Task: estimate the RPBE on rescaled r2SCAN geometries result for cleavage along the (101) plane of iridium monosilicide (IrSi) in Pnma, orthorhombic (MnP-type structure, axes b < a < c, cut between atomic planes 0.98 Å apart, with Si outermost on both sides) (remark: not checked against measurements).
Answer: relaxed work of separation W_sep in the 1×1 surface cell (both surfaces combined) 3.30 J/m2, unrelaxed cleavage energy (total for both faces) 3.98 J/m2 and maximum traction under rigid separation (estimated at the r2SCAN peak-traction opening) 32.1 GPa

Q: What does r2SCAN+rVV10 give for Si(111)-(2×2) with adatoms and rest atoms and 7.8 HCl nm⁻² adsorbed on the initially clean surface (1.53 nm² cell) (remark: a rebuilt layer, which a real surface needn't reach; from a provisional projection)?
A: The initial-state average ICOHP of the back bonds to Si left unbroken, for surface Si that gains 1 added H neighbors is -5.19 eV and the mean ICOHP of the intact Si–Si back bonds after modification, for surface Si bonded to 1 added H is -5.57 eV.

Q: What does PBEsol on HSE06 geometries give for Pt at the Hf position (PtHf) in HZO (HfZrO4) in Pc, monoclinic (polar orthorhombic phase, Hf and Zr in alternate (001) planes, charge -1, spin 1/2, about C1 symmetry, nucleus: Zr with 7 O at 2.03 to 2.28 Å, 3.22 Å from the atom with the most spin)?
A: The net spin within the atom's Voronoi cell is -0.002 electrons.

Q: What does HSE06-D3(BJ)//r2SCAN+rVV10 with a ωB97M-V cluster correction give for the etch step (*O)SiF3 + HF(g) + NH3(g) → *OH + NH3(g) + SiF4(g) (HF breaking the last Si-O back bond, with NH3 as the proton's relay; once the site has reacted with 2 HF) on amorphous SiO2 terminated with free OH groups at 1.4 per nm² (at the Si that starts bonded to F at 1.56, F at 1.57, F at 1.58 and O at 1.59 Å, whose 1.59 Å bond breaks, 1.45 nm² cell) (remark: not checked against measurements; one patch of a glass that a learned potential made; one site of one small amorphous model; the surface is metastable, as it has a lower form)?
A: The coadsorption energy E_coads of both reactant molecules (negative = bound) is -1.38 eV and the ΔE (separated reactants → separated products) is 0.09 eV.

Q: What does ωB97M-V//ωB97X-D3(BJ) give for the gas-phase dissociative ionization e⁻ + Zr(NHtBu)(OMe)3 → Zr(NHtBu)(OMe)2⁺ (rearranged) + OCH3 + 2 e⁻ (remark: not checked against measurements)?
A: The Eth (thermochemical, 0 K) is 10.38 eV.

Task: estimate the harmonic transition-state theory on rev-vdW-DF2 result for the reaction AlH(iPr-amd)* → Al(iPr-amd)* + H* on Al/Cu-terminated θ-CuAl2(101) (iPr-amd: N,N'-diisopropylacetamidinate) (remark: this method missed its lab check on barriers).
Answer: log10 of the forward rate coefficient in s⁻¹ at 200 °C 9.2, log10 of the forward rate coefficient in s⁻¹ at 300 °C 9.8, log10 of the forward rate coefficient in s⁻¹ at 400 °C 10.3 and log10 of the reverse rate coefficient in s⁻¹ per surface site at 300 °C, for unit coverages of the reacting species 9.7

Task: estimate the optB88-vdW//rev-vdW-DF2 result for the reaction TaHCp2(NH)* → TaHCp2* + NH* on N-terminated ε-TaN(10-11) (remark: the same calculation in rev-vdW-DF2 missed its lab check).
Answer: energy barrier for the surface reaction from the adsorbed initial state 0.67 eV

Q: What does r²SCAN give for bulk InAs (F-43m) in which 3.12% of the indium sites are occupied by mercury (impurity density 5.6×10²⁰ cm⁻³) (periodic array of neutral dopants, at the undoped r2SCAN+rVV10 lattice, no spin-orbit coupling) (remark: not checked against measurements)?
A: The band velocity at the Fermi surface normalized to the undoped band's (corrected for the dopant array's band folding) is 1, the Bloch spectral weight of the unfolded band at the Fermi level EF is 88 %, the site-projected band weight on Hg (Fermi surface) is 4.2 % and the Fermi-surface band character from the original atom on the dopant site, before substitution is 0.8 %.

Task: estimate the transition-state theory with Eckart tunneling on PBE0-D3(BJ)//ωB97X-D3(BJ) result for the gas-phase insertion SiH(N(CH3)2)3 + SiCl2 → CH3N(CH3)Si(N(CH3)2)(SiHCl2)N(CH3)CH3 (remark: the same calculation in ωB97M-V missed its lab check on rates; may be far slower at low pressure).
Answer: log10 of the bimolecular rate constant in cm³/(molecule·s) at 100 °C (high-pressure limit) -16.9, log10 of the bimolecular rate constant in cm³/(molecule·s) at 200 °C (high-pressure limit) -16.6, log10 of the bimolecular rate constant in cm³/(molecule·s) at 300 °C (high-pressure limit) -16.3 and log10 of the bimolecular rate constant in cm³/(molecule·s) at 400 °C (high-pressure limit) -16.1

Q: What does DD-r2SCAN give for Se at the O position (SeO) in monoclinic zirconium dioxide (on the O site with 4 Zr neighbours at a mean 2.21 Å, net spin 1 μB at charge +5 and 0 μB at charge +4) (remark: it has rearranged away from the named sites; one charge is never the lowest (negative U); an unsure charge correction; the host also self-traps holes; such barriers missed their lab check, and real ones can be far lower)?
A: The classical barrier for hole capture at charge state +4 (configuration-coordinate diagram) is 0.02 eV and the activation barrier for capture of a hole at charge +4, Marcus model is 0.03 eV.

Q: What does harmonic transition-state theory on optB88-vdW//rev-vdW-DF2 give for the CH2CCHCCH* → CH2CCHCC* + H* step on a η2-CuAl(001) slab with Al/Cu termination, Miller indices referred to axes b < c < a (remark: the same calculation in rev-vdW-DF2 missed its lab check on barriers)?
A: The log10 of the forward rate coefficient in s⁻¹ at 200 °C is 3.4, the log10 of the forward rate coefficient in s⁻¹ at 300 °C is 5.2, the log10 of the forward rate coefficient in s⁻¹ at 400 °C is 6.4, the log10 of the reverse rate coefficient in s⁻¹ per surface site at 300 °C, for unit coverages of the reacting species is 5.1 and the log10 of the fraction of gas-phase collisions with the surface that lead to reaction at 300 °C is 0.0.

Q: What does rev-vdW-DF2 give for α-In2Se3-structured In2S3 bilayer, face to face through the fourfold sides, AcBbA BcCaB → AcBbA CaAbC sliding (at -4% biaxial strain, sites lettered from the bottom, anions in capitals) (remark: not checked against measurements; a layer's own planes slip at some shifts, so it may keep its form only by symmetry; this method probably binds layers somewhat too strongly; a change to the β form may be easier than sliding)?
A: The sliding energy barrier is 15.12 meV per unit cell and the E_barrier/A for interlayer sliding is 1.251 meV/Å^2.

Q: What does PBEsol on r2SCAN geometries give for a neutral Al vacancy in PtAl2 in Fm-3m (remark: not checked against measurements)?
A: The E_f (bulk Al reference) is 2.51 eV.

Q: What does ωB97X-D3(BJ) give for the gas-phase reaction AlH(CH3)2 + HN(CH3)2 → AlH(N(CH3)2)(CH3) + CH4?
A: The entropy of reaction at 298 K and 1 bar is -39.3 J/(mol K) and the vibrational zero-point term in ΔrH is 0.0 kJ/mol.

Q: What does LAK on r2SCAN geometries give for an O atom (bonded to 1 In, 1 Ga and 1 Zn; to 1 In, 1 Ga and 2 Zn without the defect; 2.80 Å from the defect) at an O vacancy (charge 0; the missing O was bonded to 1 In, 2 Ga and 1 Zn; nearest metals In at 1.6 Å, Ga at 1.6 Å, Ga at 2.7 Å, Zn at 3.1 Å and Ga at 3.2 Å) in a-InGaZnO (In:Ga:Zn = 3:2:1) (remark: such values missed their lab check; a learned potential made the glass; the structure isn't a minimum in HSE06)?
A: The ¹⁷O NMR quadrupolar coupling parameter C_Q is 4.68 MHz.

Q: What does HSE06 on r2SCAN geometries give for an In atom (bonded to 5 O; 3.94 Å from the defect) at an O vacancy holding one H (charge -1; as H on metal; the missing O was bonded to 1 In and 2 Ga; nearest metals Ga at 1.6 Å, Ga at 1.6 Å, In at 2.3 Å, In at 3.4 Å and Ga at 3.6 Å) in amorphous In-Ga oxide (In:Ga = 1:1) (remark: such values missed their lab check, which had only other elements; a learned potential made the glass; metals trap two of the electrons, and in HSE06 such forms are almost never as stable as charge +1)?
A: The ¹¹⁵In nuclear quadrupole coupling constant (C_Q) is -329 MHz.

Task: estimate the r2SCAN with HSE06 band edges result for interstitial N (N_i) in Zn7MgSe8 in F-43m, cubic (an ordered alloy, in the growth that favours it most, with chemical potentials relative to the elements of -1.03 eV for N) (remark: a lower state may be missing; not checked against measurements).
Answer: formation energy at the VBM for charge state +3 4.43 eV, formation energy at the VBM for charge state +2 4.29 eV, formation energy at the VBM for charge state +1 3.78 eV, formation energy at the VBM for charge state 0 4.43 eV, formation energy at the VBM for charge state -1 6.13 eV and formation energy at the VBM for charge state -2 9.14 eV

Q: What does r2SCAN with semicore states give for an O atom (bonded to 3 Ga at 1.89 to 1.95 Å) in amorphous form of Ga2O3 (defect-free, quenched sample 8) (remark: such values missed their lab check; a learned potential made the glass)?
A: The ¹⁷O NMR quadrupolar coupling parameter C_Q is 5.87 MHz.

Q: What does HSE06 give for Ta on Al's site in alpha-Al2O3 in R-3c (charge 0, spin 1, about C3 symmetry)?
A: The total net spin on aluminum atoms is 0.07 electrons, the total net spin on oxygen atoms is 0.52 electrons and the total net spin on tantalum atoms is 1.41 electrons.

Task: estimate the r2SCAN on HSE06 geometries result for the complex formed by a N antisite on the O site and a N antisite on the O site (NO–NO) in sinoite (disilicon dinitride oxide) (charge +1, spin 1/2, about Cs symmetry, nucleus: O with 2 Si at 1.62 Å, 4.01 Å from the atom with the most spin) (remark: in a test radical the isotropic part was over 25% off the all-electron value).
Answer: isotropic ¹⁷O hyperfine constant A_iso -0.93 MHz and ¹⁷O anisotropic hfi parameter (A∥ − a)/2 -0.75 MHz

Q: What does PW6B95-D3(BJ)//ωB97X-D3(BJ) give for the gas-phase oxidative-addition pathway from Mo(CH2CHCHCH2)2 + SiH2Cl2 to MoH(CH2CHCHCH2)2(SiHCl2) (remark: the same calculation in ωB97M-V missed its lab check on transition metals' reaction enthalpies; the bond is only partly broken in the product)?
A: The reaction enthalpy ΔHr (298 K) is -193.5 kJ/mol.

Q: What does r2SCAN+rVV10 give for an a-HfO2 surface prepared with 6.7 OH per nm² and then dosed to an uptake of 1.7 HCl per nm² (1.20 nm² cell) (remark: a rebuilt layer, which a real surface needn't reach; one patch of a glass that a learned potential made)?
A: The vacuum-referenced VBM of the slab's upper half is -6.63 eV and the LUMO level of the upper half of the slab relative to vacuum is -2.19 eV.

Q: What does binary-encounter-Bethe (BEB) theory on Hartree-Fock orbitals with an ωB97M-V threshold give for gaseous Ru(MeCp)2 (name: bis(methylcyclopentadienyl)ruthenium) (remark: not checked against measurements)?
A: The total electron-impact ionization cross section at 8 eV is 0.321 Å², the total electron-impact ionization cross section at 10 eV is 1.68 Å² and the total electron-impact ionization cross section at 12 eV is 3.70 Å².

Task: estimate the r²SCAN result for a free-standing (11-20) slab, 0.64 nm thick, of IrAl3 in P63/mmc, hexagonal (3 atomic layers).
Answer: geometry-optimised interlayer separation (layers 1 and 2 from the top) 2.147 Å and geometry-optimised interlayer separation (layers 2 and 3 from the top) 2.147 Å

Q: What does ωB97M(2) with measured sublimation enthalpies give for the reaction MoCp(CO)2(NO)(g) + 7/2 O3(g) → Mo(s) + 4 CO2(g) + 3 CO(g) + 1/2 N2(g) + 5/2 H2O(g) (remark: the same calculation in ωB97M-V missed its lab check)?
A: The reaction enthalpy at 298 K is -29.48 eV.

Task: estimate the HSE06 result for Cr at the Al position (CrAl) in luzonite AlGa3As4 in P-43m, cubic (an ordered alloy) (remark: this method missed its lab check on levels).
Answer: ZPL energy for electron capture by the 0 charge state 0.93 eV, E_rel (e⁻ capture at q = 0) 0.16 eV, mean phonon energy ħω for electron capture at q = 0 22 meV, lower bound on the HR factor for electron capture at charge 0 6.9, classical activation energy for non-radiative electron capture by a centre of charge 0 0.96 eV and free-to-bound emission peak (radiative electron capture, initial q = 0) 0.77 eV

Task: estimate the r²SCAN result for Bi at the Ga position (BiGa) in zinc blende gallium(III) arsenide in F-43m, cubic (charge +2, atom: Bi with 4 As at 2.69 to 2.70 Å, part of the defect).
Answer: ground-state Bader charge of Bi 0.57 e

Q: What does r²SCAN give for an O atom (bonded to 1 Ga and 3 Zn; 3.87 Å from the defect) at an O vacancy holding one H (charge -1; as H on metal; the missing O was bonded to 2 Ga and 2 Zn; nearest metals Ga at 1.1 Å, Ga at 1.7 Å, Zn at 2.3 Å, Zn at 2.4 Å and Zn at 3.5 Å) in amorphous Ga-Zn oxide (Ga:Zn = 1:1) (remark: not checked against measurements; a learned potential made the glass; metals trap two of the electrons; without the cell's charged background, about 0.2 eV higher per unit of positive charge; with the core hole its sign may differ)?
A: The initial-state O 1s core-level shift (CLS) from the mean O binding energy in the defect-free film is -0.10 eV and the change in the atom's initial-state O 1s binding energy on introducing the defect is -0.05 eV.

Task: estimate the r2SCAN+rVV10 result for the etch step (*N)2SiF2 + HF(g) → (*N)SiF3 + *NH (HF breaking the Si-N back bond, with a neighbouring group of the surface as the proton's relay; once the site has reacted with 1 HF) on β-Si3N4(10-10) with 4.5 NH2 and 4.5 NH per nm² (1.32 nm² cell).
Answer: length of the new silicon–fluorine bond in the reaction product 1.65 Å, shorter formed N–H bond length, final state 1.01 Å and r(N-H), longer new bond, product 1.02 Å

Task: estimate the transition-state theory with Eckart tunneling on ωB97M-V//ωB97X-D3(BJ) result for the gas-phase protolysis Ru(C2H5)Cp(CO)2 + H2O2 → Ru(OOH)Cp(CO)2 + C2H6 (remark: this method missed its lab check on rates).
Answer: log10 per-collision reaction probability (HPL, 100 °C) -26.6, log10 per-collision reaction probability (HPL, 200 °C) -22.2, log10 per-collision reaction probability (HPL, 300 °C) -19.2 and log10 per-collision reaction probability (HPL, 400 °C) -17.0

Q: What does LAK with a full core hole on r2SCAN geometries give for an O atom (neighbours Zn at 1.91 Å (which has 3 O), In at 2.11 Å (6 O), Zn at 2.13 Å (4 O), Zn at 2.18 Å (4 O); 2.73 Å from the defect) at an O vacancy (charge +2; the missing O was bonded to 4 Zn; nearest metals Zn at 1.5 Å, Zn at 1.9 Å, Zn at 2.8 Å, Zn at 2.9 Å and Zn at 3.0 Å) in amorphous oxide of In and Zn in the atomic ratio 1:3 (1 eV broadening, energy scale calibrated to ZnO's measured peak) (remark: not checked against measurements; a learned potential made the glass; includes a lasting rearrangement of the glass)?
A: The peak absorption cross section at the oxygen K edge (1st peak out of 2) is 1.08 Mb and the absolute height of the 2nd of 2 peaks in the oxygen K-edge absorption spectrum is 0.39 Mb.

Q: What does rev-vdW-DF2 give for Ru(cyclo[CH2CHCHCHCHCH])(CO)3 adsorbed on Al/Ru-terminated RuAl(110) (remark: a ligand is bound by another atom than usual)?
A: The net Bader charge of the adsorbate is -2.67 e, the ΔΦ_ads at an area of 1.77 nm² per adsorbate is -0.16 eV and the upper end of the adsorbate's harmonic vibrational spectrum is 3083 1/cm.